Formula & Symmetry & Functional & Principal component of the electric field gradient at the chromium site [×10²¹ V/m²] & Cr-site field-gradient asymmetry parameter & Size of the Cr NMR quadrupolar coupling C$_{Q}$ [MHz] & Highest NQR transition frequency for Cr [MHz] & Principal component of the electric field gradient at the manganese site [×10²¹ V/m²] & Mn-site field-gradient asymmetry parameter \\
\hline
Cr$_{2}$MnPd$_{9}$ & P4/mmm & DFT-r2SCAN & 0.36 & 0.00 & 1.30 & 0.648 & 0.12 & 0.00 \\